Computed values

[r²SCAN] PbZrO3 in Pbam, Si at an interstitial site (remark: with the framework broken): binding energy of one added Si atom = -2.64 eV